Calculated properties

We ran SevenNet-l3i5 (machine-learned potential) on the (100) facet of tetragonal NiSi2 (I4/mcm) (8.2 Å slab) and found that its surface energy is 1.09 J/m2.
We ran GGA-PBE on the (11-20) facet of rhombohedral Nb2CN (R-3m) (4.7 Å slab) (remark: doubtful: it includes the strain energy of another functional's geometry) and found that its surface energy is 2.73 J/m2.